First-principles data

r²SCAN run on skutterudite LaFe4As12 finished: total magnetic moment per atom = 0.06 μB/atom; vs experimental value: saturation moment per atom = 0.0071 μB (filled skutterudite, polycrystal)
r²SCAN run on V4Ir5Zn [No. 123] finished: total magnetic moment per atom = 0.00 μB/atom